Formula, Space group, Method, Remark, E_form [eV atom⁻¹]
intermetallic PtNiCo3, P3m1, PBEsol, -, 0.23
cesium thallium chloride (CsTlCl3), Pm-3m, PBE, -, -1.35
intermetallic FeCo2Pt2, I4/mmm, MACE-MPA-0 (machine-learned potential), -, -0.05
gold gallium antimonide (Au2GaSb), Pmn2_1, MS2, doubtful: it includes the strain energy of another functional's geometry, -0.10
C1 Hf1 Mo1 Si1, R3m, PBE, doubtful: it includes the strain energy of another functional's geometry, -0.44
O3 S3 V2 Y2, P-4m2, PW91, doubtful: it includes the strain energy of another functional's geometry, -2.03
C5 Ge1 Si4 Sn2, Pm, PBEsol, doubtful: it includes the strain energy of another functional's geometry, 0.30
Sc3CoBC3, Cm, SevenNet-0 (machine-learned potential), -, -0.56